Computed values

C6H6N4Ni (Pbcn, orthorhombic)
functional: r²SCAN+rVV10
number of electrons in occupied 3d states per Ni atom: 8.5
occupied Ni 3d band centre relative to the VBM: -0.89 eV
number of electrons in occupied 2p states per C atom: 2.7
occupied C 2p band centre relative to the VBM: -5.38 eV
number of electrons in occupied 2p states per N atom: 3.6
occupied N 2p band centre relative to the VBM: -5.31 eV

GaAlP2 (gallium aluminum phosphide) (R3m, rhombohedral)
functional: r2SCAN
number of electrons in occupied 4s states per Ga atom: 1.0
occupied Ga 4s band centre relative to the VBM: -6.96 eV
number of electrons in occupied 4p states per Ga atom: 1.9
number of electrons in occupied 3p states per Al atom: 1.7
number of electrons in occupied 3p states per P atom: 3.9
occupied P 3p band centre relative to the VBM: -2.73 eV

Bi1 Ge1 K1 S3 (P21/m, monoclinic)
functional: r²SCAN+rVV10
number of electrons in occupied 3p states per K atom: 6.0
occupied K 3p band centre relative to the VBM: -13.90 eV
number of electrons in occupied 6s states per Bi atom: 2.0
occupied Bi 6s band centre relative to the VBM: -10.16 eV
number of electrons in occupied 6p states per Bi atom: 2.1
number of electrons in occupied 4s states per Ge atom: 1.6

EuRh2Ge2 (europium rhodium germanide) (I4/mmm, tetragonal)
functional: r2SCAN
number of electrons in occupied 4s states per Ge atom: 1.3
occupied Ge 4s band center relative to the Fermi level: -9.42 eV
number of electrons in occupied 4p states per Ge atom: 2.7
occupied Ge 4p band center relative to the Fermi level: -3.67 eV